Computed values

| Compound | Space group | Functional | Remark | Result |
|---|---|---|---|---|
| TaTiRu2 | P4/mmm | DFT-LDA | - | average volume per atom 15 A^3/atom |
| CuBiO2 | Pma2 | DFT-LDA | doubtful: it includes the strain energy of another functional's geometry | formation energy -0.9 eV/atom |